{"formula": "SbS₂", "sg": "C2/m, No. 12", "case": "2D form, 1 monolayer", "xc": "GW (G0W0@r2SCAN)", "calculated smallest direct gap [eV]": 2.989}
{"formula": "M-type GdTaO₄", "case": "substitutional Eu impurity at the Gd site, 1 of 4 replaced", "xc": "DFT (PBEsol)", "calculated widest gap near the Fermi level [eV]": 2.839, "calculated gap between filled and empty levels [eV]": 0.153}
{"formula": "Ni₃Bi₂Te₂", "sg": "C2/m, No. 12", "case": "(001) surface plane, thickness t = 11.5 Å", "xc": "hybrid DFT (HSE06)", "calculated band gap [eV]": 0.00}
{"formula": "Mg₆Te₅Se", "sg": "C2/m, No. 12", "xc": "HSE12", "remark": "doubtful", "mean electron effective mass [m_e]": 0.23}
{"formula": "PrAlH₆", "sg": "R3̄m, No. 166", "case": "(112̄0) surface plane, thickness t = 9.4 Å", "xc": "hybrid DFT (HSE06)", "largest spin moment on one atom [μB]": 1.901}
{"formula": "TaSnSe₄", "sg": "C2/m, No. 12", "case": "2D form, N = 2 layers", "xc": "r2SCAN+D3(BJ)", "density of states within about 0.2 eV of the Fermi level [states/eV per atom]": 0.404}
{"formula": "Ta₄Ir", "sg": "I4/m, No. 87", "case": "(110) surface plane, thickness t = 10.1 Å", "xc": "vdW-DF2", "work function [eV]": 3.51}
{"formula": "ordered Hf₀.₂₅Zr₀.₇₅PdCuIn", "sg": "P4̄3m, No. 215", "xc": "DFT (r2SCAN)", "density of states within about 0.4 eV of the Fermi level [states/eV per atom]": 0.400, "energy of mixing from ZrPdCuIn and HfPdCuIn in the F-43m structure [meV/atom]": -0.613}
{"formula": "BaCaSn", "sg": "Pnma", "case": "(001) surface, 9.6 Å film", "xc": "PBEsol+D3(BJ)", "electron affinity [eV]": 0.88}
{"formula": "BiVO₄", "sg": "C2, No. 5", "case": "(100) surface plane, thickness t = 12.6 Å", "xc": "BLYP+U", "calculated smallest direct gap [eV]": 3.151}
{"formula": "Mg2CdZnSe4", "sg": "Cm", "case": "(010) surface, 10.4 Å film", "xc": "DFT (PBEsol)", "electron affinity [eV]": 3.91}
{"formula": "SrYO", "sg": "C2/m, No. 12", "case": "(110) surface plane, thickness t = 7.8 Å", "xc": "DFT (r2SCAN)", "mean distance to the nearest neighbour [Å]": 2.778, "distance between the film's outermost nuclei [Å]": 6.695, "shortest distance between two atoms [Å]": 2.146}
{"formula": "Ta₅GaSi₂", "sg": "Fmmm, No. 69", "case": "substitutional Sn impurity at the Ga site, 1 of 4 replaced", "xc": "HSEsol", "density of states within about 0.4 eV of the Fermi level [states/eV per atom]": 0.235}
{"formula": "MgNi₃B", "sg": "Pm3̄m, No. 221", "case": "neutral B vacancy, 35-site supercell", "xc": "hybrid DFT (HSE06)", "remark": "doubtful: the average over energy may be far from the value at the Fermi level itself, and can even change the other way", "density of states within about 0.4 eV of the Fermi level [states/eV per atom]": 0.391}
{"formula": "ordered AlP₀.₂₅As₀.₂₅Sb₀.₅", "sg": "Amm2, No. 38", "case": "substitutional C impurity at the P site, 1 of 4 replaced", "xc": "MACE-MPA-0 (machine-learned potential)", "substitution energy [eV]": 2.02}
{"formula": "Ca₄ZrPd₅", "sg": "P4/mmm, No. 123", "case": "(110) surface plane, thickness t = 9.7 Å", "xc": "rev-vdW-DF2", "work function [eV]": 3.15}